DFT results

1. HfSeTe, sheet, +2.4% biaxial strain in its plane: PET-OMat-S (machine-learned potential) energy difference ΔE with respect to the unstrained lattice 9.324 meV per atom, mean normal membrane stress (tension positive) 1.395 N/m
2. InBSb$_2$ (P-4m2, tetragonal), under biaxial strain of +2% in the (001) plane, other dimensions fixed: PET-OMAD-S (machine-learned potential) energy difference ΔE with respect to the unstrained lattice 7.865 meV per atom, mean biaxial stress (tension positive) 2.412 GPa